First-principles data

rev-vdW-DF2 predicts that the reaction Ta((CH3)3CN)(N(CH3)2)3(NH)* → Ta((CH3)3CN)(N(CH3)2)3* + NH* on N-terminated ε-TaN(10-11) (remark: the saddle has no imaginary mode on a rigid slab; the barrier may be too low, as DFT didn't follow the whole path) has a length of the breaking Ta-N bond in the transition state of 3.43 Å, a net Bader charge of the adsorbate at the transition state of -1.16 e and a change in forward activation energy on including zero-point energy of 0.00 eV.

LDA on rescaled PBEsol geometries predicts that the (100) surface, terminated by aluminum atoms, of ruthenium monoaluminide (Pm$\bar{3}$m) (assuming the surface does not reconstruct) (remark: not checked against measurements) has a surface energy (chemical potentials midway between the pure elements' limits) of 1.4 J/m^2.

DFT (r2SCAN) gives a neutral V$_{\mathrm{Re}}$ center in rhenium (P6$_{3}$/mmc) (remark: not checked against measurements) an energy of formation of 3.2 eV.

ωB97M-V/SMD//B3LYP-D4 predicts that the second transition state in the aqueous cleavage of the Si-Si bond of SiH2(SiH3)-SiH3 (a cluster model of silicon) by water (helped by NH3) (3 further explicit waters, etchant at 1 mol/L, associative path; at this point: Si-Si breaks) has a Si–Si(leaving group) Wiberg bond index of 0.47, an intrinsic atomic orbital (IAO) charge on the Si center of 0.68 e and an IAO partial charge of the leaving silicon atom of -0.09 e.

r2SCAN+rVV10 gives the band of the bend of SiH bonded to three Si (the higher in wavenumber of 2 such; 2 modes per cell) at the reacting site after the step Si2H6(g) → SiH3* + SiH3* (at two bonded surface atoms (bare Ge and bare Ge)) on otherwise H-terminated Si(110) (cell area 1.3 nm²) (remark: not checked against measurements; this method's intensities are noisy on Si and Ge, and weak ones by twofold or more; the product may have lower forms) a per-cell infrared absorption intensity for light polarized normal to the surface of 0.2 km/mol.

transition-state theory on ωB97M(2)//PBE0-D3(BJ) gives the gas-phase reaction SiH3(NHMe) → SiH2 + MeNH2 (remark: not checked against measurements) a log10 k∞ (s⁻¹) at 200 °C of -19.6, a log10 k∞ (s⁻¹) at 300 °C of -13.9 and a log10 k∞ (s⁻¹) at 400 °C of -9.8.

harmonic transition-state theory on RPBE//rev-vdW-DF2 predicts that the reaction of Ir(CH$_{2}$CHCH$_{2}$)* with O* forming Ir* and CH$_{2}$CH(CH$_{2}$)O* on Ir(211) (remark: the saddle is only one stage's, and another may be higher; DFT didn't follow the whole path) has a lg(k$_{f}$/s⁻¹) at 200 °C, site-normalised, unit coverages of -15.6, a lg(k$_{f}$/s⁻¹) at 300 °C, site-normalised, unit coverages of -10.7, a lg(k$_{f}$/s⁻¹) at 400 °C, site-normalised, unit coverages of -7.2 and a common logarithm of the rate constant of the back reaction in s⁻¹ per site, at 300 °C and unit coverages of 3.2.

r2SCAN+rVV10 gives one N2 molecule in glassy Ta$_{2}$O$_{5}$ (diffusion bottleneck of a single cell, in an Ta5O5 ring, centered 1.58 Å from the closest atom of the guest-free glass, closest contact d(N–O) = 2.21 Å) (remark: a learned potential made the glass; bonds of the glass change) a hop length of 3.3 Å, a max. net displacement of a matrix atom in the diffusion jump of 0.6 Å, a diffusion barrier of that individual hop from its less stable site, with coarser settings of 0.09 eV and an E$_{TS}$ − E(deeper site) for that single hop at coarser settings of 2.86 eV.

DFT (r2SCAN) gives insizwaite (platinum dibismuthide) (structure optimized with r2SCAN) (remark: without dispersion, so weakly bound layers or chains may lie too far apart) a mean Fermi velocity v$_{F}$ of 6.79 ×10⁵ m/s.

ωB97M-V//r2SCAN+rVV10 gives aniline adsorbed on GaN(0001), with OH on three in four of the top Ga atoms and H2O on the rest (1.05 nm² cell) (remark: not checked against measurements; the polar slab has an unscreened field; the slab has a lower form) a molecular ΔE$_{ads}$ (negative for binding) of -0.72 eV.

DFT (r2SCAN) predicts that Sb on Si's site in Si2N2O (Cmc21) (charge -1, atom: O with 1 Si at 1.63 Å and 1 Sb at 2.07 Å, 2.1 Å from the defect) has an O Bader charge q (ground state) of -1.51 e and a defect-induced change in the Bader charge on oxygen of 0.13 e.

r2SCAN+rVV10 predicts that the reaction O-H* + PH2(tBu) → O-PH2* + isobutane (PH2(tBu) = (tert-butyl)phosphine) on methylated amorphous SiO$_{2}$ with 2.8 Si-CH$_{3}$/nm² and 1.4 OH/nm² (model of SiOCH) (1.45 nm² supercell) (remark: not checked against measurements; one patch of a glass that a learned potential made; the slab may have a lower form) has a ΔE, separated reactants → separated products of -0.32 eV.